Simulation summary

isolated neutral He–O atom pair, lowest electronic state found, relative to the separate atoms by scalar-relativistic MP2 (remark: not checked against measurements) -> interatomic potential energy U(r) at r = 1.2 Å 2.732 eV, interatomic potential energy U(r) at r = 1.3 Å 2.437 eV, interatomic potential energy U(r) at r = 1.4 Å 1.667 eV, interatomic potential energy U(r) at r = 1.5 Å 1.128 eV, interatomic potential energy U(r) at r = 1.6 Å 0.756 eV, interatomic potential energy U(r) at r = 1.8 Å 0.329 eV
isolated neutral Cu–Ru atom pair, lowest electronic state found, relative to the separate atoms by scalar-relativistic LDA (remark: not checked against measurements) -> interatomic potential energy U(r) at r = 2.2 Å -2.858 eV
isolated neutral S–K atom pair, lowest electronic state found, relative to the separate atoms by scalar-relativistic Hartree-Fock (remark: not checked against measurements) -> interatomic potential energy U(r) at r = 0.15 Å 10703.7 eV, interatomic potential energy U(r) at r = 0.2 Å 6145.3 eV, interatomic potential energy U(r) at r = 0.25 Å 3904.3 eV, interatomic potential energy U(r) at r = 0.3 Å 2703.6 eV, interatomic potential energy U(r) at r = 0.35 Å 1886.0 eV, interatomic potential energy U(r) at r = 0.4 Å 1336.3 eV
an isolated pair of neutral Xe and Au atoms, lowest electronic state found, relative to the separate atoms by scalar-relativistic CCSD(T) (remark: not checked against measurements) -> interatomic potential energy U(r) at r = 0.45 Å 6315.9 eV, interatomic potential energy U(r) at r = 0.5 Å 4582.1 eV, interatomic potential energy U(r) at r = 0.6 Å 2575.5 eV, interatomic potential energy U(r) at r = 0.7 Å 1497.0 eV, interatomic potential energy U(r) at r = 1 Å 362.2 eV, interatomic potential energy U(r) at r = 1.1 Å 231.2 eV
an isolated pair of neutral Xe and Ir atoms, lowest electronic state found, relative to the separate atoms by scalar-relativistic LDA (remark: not checked against measurements; lacks spin-orbit coupling, which matters here) -> interatomic potential energy U(r) at r = 1.2 Å 134.9 eV, interatomic potential energy U(r) at r = 1.3 Å 86.47 eV, interatomic potential energy U(r) at r = 1.4 Å 55.10 eV, interatomic potential energy U(r) at r = 1.5 Å 34.88 eV, interatomic potential energy U(r) at r = 1.6 Å 21.76 eV, interatomic potential energy U(r) at r = 1.8 Å 7.753 eV
an isolated pair of neutral Ga and Ag atoms, lowest electronic state found, relative to the separate atoms by scalar-relativistic r2SCAN (remark: not checked against measurements) -> interatomic potential energy U(r) at r = 0.3 Å 9066.6 eV, interatomic potential energy U(r) at r = 0.35 Å 6062.1 eV, interatomic potential energy U(r) at r = 0.4 Å 4229.5 eV, interatomic potential energy U(r) at r = 0.45 Å 3053.5 eV, interatomic potential energy U(r) at r = 0.5 Å 2180.2 eV, interatomic potential energy U(r) at r = 0.6 Å 1154.3 eV
isolated neutral O–Lu atom pair, lowest electronic state found, relative to the separate atoms by scalar-relativistic PBE0 (remark: not checked against measurements) -> interatomic potential energy U(r) at r = 1.1 Å 23.13 eV, interatomic potential energy U(r) at r = 1.2 Å 11.06 eV, interatomic potential energy U(r) at r = 1.3 Å 3.406 eV, interatomic potential energy U(r) at r = 1.4 Å -1.441 eV, interatomic potential energy U(r) at r = 1.5 Å -4.378 eV
isolated neutral Mo–Mo diatomic system, lowest electronic state found, relative to the separate atoms by scalar-relativistic PBE0 (remark: not checked against measurements) -> interatomic potential energy U(r) at r = 1.3 Å 33.41 eV, interatomic potential energy U(r) at r = 1.4 Å 17.33 eV, interatomic potential energy U(r) at r = 1.5 Å 7.834 eV, interatomic potential energy U(r) at r = 1.6 Å 2.494 eV, interatomic potential energy U(r) at r = 1.8 Å -1.575 eV, interatomic potential energy U(r) at r = 2 Å -2.301 eV
isolated neutral As–Zr atom pair, lowest electronic state found, relative to the separate atoms by scalar-relativistic Hartree-Fock (remark: not checked against measurements) -> interatomic potential energy U(r) at r = 2.2 Å 0.097 eV
an isolated pair of neutral Xe atoms, lowest electronic state found, relative to the separate atoms by scalar-relativistic PBE0 (remark: the same calculation in r2SCAN missed its lab check on noble gases' repulsion below 80 eV) -> interatomic potential energy U(r) at r = 1.4 Å 92.80 eV, interatomic potential energy U(r) at r = 1.5 Å 68.72 eV, interatomic potential energy U(r) at r = 1.6 Å 51.63 eV, interatomic potential energy U(r) at r = 1.8 Å 29.87 eV, interatomic potential energy U(r) at r = 2 Å 17.33 eV, interatomic potential energy U(r) at r = 2.2 Å 10.00 eV
isolated neutral V–Rb atom pair, lowest electronic state found, relative to the separate atoms by scalar-relativistic MP2 (remark: not checked against measurements; less sure, as one determinant describes the pair poorly) -> interatomic potential energy U(r) at r = 2 Å 2.647 eV, interatomic potential energy U(r) at r = 2.2 Å 1.384 eV, interatomic potential energy U(r) at r = 2.4 Å 0.588 eV, interatomic potential energy U(r) at r = 2.6 Å 0.109 eV, interatomic potential energy U(r) at r = 2.8 Å -0.185 eV
isolated neutral Li–W atom pair, lowest electronic state found, relative to the separate atoms by scalar-relativistic CCSD(T) (remark: not checked against measurements; lacks spin-orbit coupling, which matters here; less sure, as one determinant describes the pair poorly) -> interatomic potential energy U(r) at r = 1.6 Å 2.735 eV, interatomic potential energy U(r) at r = 2.2 Å -1.205 eV
isolated neutral Sr–Tc atom pair, lowest electronic state found, relative to the separate atoms by scalar-relativistic CCSD(T) (remark: not checked against measurements) -> interatomic potential energy U(r) at r = 1 Å 194.4 eV, interatomic potential energy U(r) at r = 1.1 Å 122.4 eV, interatomic potential energy U(r) at r = 1.2 Å 77.84 eV, interatomic potential energy U(r) at r = 1.3 Å 49.77 eV, interatomic potential energy U(r) at r = 1.4 Å 31.43 eV, interatomic potential energy U(r) at r = 1.5 Å 19.61 eV
isolated neutral Kr–Xe atom pair, lowest electronic state found, relative to the separate atoms by scalar-relativistic ωB97M-V (remark: the same calculation in r2SCAN missed its lab check on noble gases' repulsion below 80 eV) -> interatomic potential energy U(r) at r = 0.7 Å 983.9 eV, interatomic potential energy U(r) at r = 0.8 Å 603.2 eV, interatomic potential energy U(r) at r = 0.9 Å 386.2 eV, interatomic potential energy U(r) at r = 1 Å 259.5 eV, interatomic potential energy U(r) at r = 1.1 Å 180.7 eV, interatomic potential energy U(r) at r = 1.2 Å 128.7 eV
isolated neutral Te–Hg atom pair, lowest electronic state found, relative to the separate atoms by scalar-relativistic ωB97M-V (remark: not checked against measurements) -> interatomic potential energy U(r) at r = 1.5 Å 39.50 eV, interatomic potential energy U(r) at r = 1.6 Å 25.59 eV, interatomic potential energy U(r) at r = 1.8 Å 10.36 eV, interatomic potential energy U(r) at r = 2 Å 3.731 eV, interatomic potential energy U(r) at r = 2.2 Å 1.000 eV, interatomic potential energy U(r) at r = 2.4 Å 0.049 eV
isolated neutral H–K atom pair, lowest electronic state found, relative to the separate atoms by scalar-relativistic r2SCAN (remark: not checked against measurements) -> interatomic potential energy U(r) at r = 0.25 Å 335.2 eV, interatomic potential energy U(r) at r = 0.3 Å 238.9 eV, interatomic potential energy U(r) at r = 0.35 Å 174.1 eV, interatomic potential energy U(r) at r = 0.4 Å 128.5 eV, interatomic potential energy U(r) at r = 0.45 Å 95.86 eV, interatomic potential energy U(r) at r = 0.5 Å 72.27 eV
isolated neutral Li–Re atom pair, lowest electronic state found, relative to the separate atoms by scalar-relativistic CCSD(T) (remark: not checked against measurements) -> interatomic potential energy U(r) at r = 0.4 Å 703.0 eV, interatomic potential energy U(r) at r = 0.45 Å 503.8 eV, interatomic potential energy U(r) at r = 0.5 Å 367.8 eV, interatomic potential energy U(r) at r = 0.6 Å 206.5 eV
isolated neutral Ga–Xe atom pair, lowest electronic state found, relative to the separate atoms by scalar-relativistic ωB97M-V (remark: not checked against measurements) -> interatomic potential energy U(r) at r = 1.3 Å 58.08 eV, interatomic potential energy U(r) at r = 1.4 Å 40.57 eV, interatomic potential energy U(r) at r = 1.5 Å 28.55 eV, interatomic potential energy U(r) at r = 1.6 Å 20.20 eV, interatomic potential energy U(r) at r = 1.8 Å 10.25 eV, interatomic potential energy U(r) at r = 2 Å 5.295 eV
isolated neutral Ag–W atom pair, lowest electronic state found, relative to the separate atoms by scalar-relativistic LDA (remark: not checked against measurements) -> interatomic potential energy U(r) at r = 0.4 Å 7781.0 eV, interatomic potential energy U(r) at r = 0.45 Å 5371.1 eV, interatomic potential energy U(r) at r = 0.5 Å 3795.3 eV, interatomic potential energy U(r) at r = 0.6 Å 2046.1 eV, interatomic potential energy U(r) at r = 0.7 Å 1168.1 eV, interatomic potential energy U(r) at r = 0.8 Å 679.6 eV
isolated neutral N–In atom pair, lowest electronic state found, relative to the separate atoms by scalar-relativistic MP2 (remark: not checked against measurements) -> interatomic potential energy U(r) at r = 1.6 Å 1.066 eV, interatomic potential energy U(r) at r = 1.8 Å -0.614 eV, interatomic potential energy U(r) at r = 2 Å -1.325 eV
isolated neutral Zn–Te atom pair, lowest electronic state found, relative to the separate atoms by scalar-relativistic LDA (remark: not checked against measurements) -> interatomic potential energy U(r) at r = 1.3 Å 39.43 eV, interatomic potential energy U(r) at r = 1.4 Å 24.70 eV, interatomic potential energy U(r) at r = 1.5 Å 15.15 eV, interatomic potential energy U(r) at r = 1.6 Å 8.896 eV, interatomic potential energy U(r) at r = 1.8 Å 2.104 eV, interatomic potential energy U(r) at r = 2 Å -0.651 eV
an isolated pair of neutral Cl and Fe atoms, lowest electronic state found, relative to the separate atoms by scalar-relativistic MP2 (remark: not checked against measurements) -> interatomic potential energy U(r) at r = 0.5 Å 861.8 eV, interatomic potential energy U(r) at r = 0.6 Å 499.4 eV, interatomic potential energy U(r) at r = 0.7 Å 282.0 eV, interatomic potential energy U(r) at r = 0.8 Å 158.1 eV, interatomic potential energy U(r) at r = 0.9 Å 92.70 eV, interatomic potential energy U(r) at r = 1 Å 57.72 eV
isolated neutral P–In atom pair, lowest electronic state found, relative to the separate atoms by scalar-relativistic LDA (remark: not checked against measurements) -> interatomic potential energy U(r) at r = 0.25 Å 7857.4 eV, interatomic potential energy U(r) at r = 0.3 Å 5231.2 eV, interatomic potential energy U(r) at r = 0.35 Å 3627.0 eV, interatomic potential energy U(r) at r = 0.4 Å 2545.4 eV, interatomic potential energy U(r) at r = 0.45 Å 1830.7 eV, interatomic potential energy U(r) at r = 0.5 Å 1351.0 eV
an isolated pair of neutral Ag and Os atoms, lowest electronic state found, relative to the separate atoms by scalar-relativistic CCSD(T) (remark: not checked against measurements) -> interatomic potential energy U(r) at r = 0.4 Å 7981.4 eV, interatomic potential energy U(r) at r = 1 Å 260.9 eV